DFT results

formula	space group	functional	remark	CBM effective mass [m_e]
Na3SbS4	P-43m	r2SCAN	doubtful	0.43
Sr4SbPBr2	I-4m2	PBEsol	-	0.36
LaBiO2Se	P21/m	PBEsol	doubtful	0.83
AlGa4NPAs3	Cm	r2SCAN	-	0.09
tetragonal SnAl$_{2}$S	#122	EV93	-	0.38
BaY2O4	Cmcm	r2SCAN	-	0.61
monoclinic VAgF$_{6}$	#12	WC	doubtful	2.90
monoclinic CdK$_{2}$Br$_{3}$Cl	#8	r2SCAN	-	0.39
tetragonal AgPN$_{2}$	#122	GAM	-	0.47
rhombohedral YCuTe$_{2}$	#160	r2SCAN	doubtful	3.02
tetragonal Ga$_{4}$P$_{2}$AsSb	#111	TASK	-	0.13
cubic PbNiScLi	#216	WC	-	1.18